DFT results

Compound  System  Functional  Remark  Mean internuclear distance r of the bonds taking part in the stretch [Å]
low-cristobalite SiO2(101) (single-silanol coverage: 4.9 nm⁻²)  band of the Si-O stretch of OH bonded to Si (mixed with the motion of the slab's own bonds; the lower in wavenumber of 2 such; 2 modes per cell) at the reacting site after the step O-H* + SiMe3(OMe) → O-SiMe2(OMe)* + CH4, 1.6 nm² cell  rev-vdW-DF2  the product may have lower forms  1.637